{"formula": "Gd2GeSi", "sg": "Amm2", "case": "+1.6% biaxial strain in the (001) plane, other dimensions held", "xc": "PET-OMat-S (machine-learned potential)", "energy relative to the unstrained cell [meV/atom]": 6.554, "mean in-plane stress, positive in tension [GPa]": 2.661}
{"formula": "Bi2Se2Te", "case": "ultrathin sheet, -1.5% biaxial strain in its plane", "xc": "GGA-PBE", "energy relative to the unstrained cell [meV/atom]": 3.832, "mean in-plane stress, positive in tension [N/m]": -1.194}
{"formula": "CdZn3Mg2O6", "sg": "Cm", "case": "-3% uniaxial strain along [010]", "xc": "GGA-PBEsol", "energy relative to the unstrained cell [meV/atom]": 4.018, "uniaxial stress, positive in tension [GPa]": -3.363}
{"formula": "Sn2Si3Ge5", "sg": "Cm", "case": "+2.4% biaxial strain in the (100) plane, other dimensions held", "xc": "PET-OMAD-S (machine-learned potential)", "energy relative to the unstrained cell [meV/atom]": 12.52, "mean in-plane stress, positive in tension [GPa]": 3.305}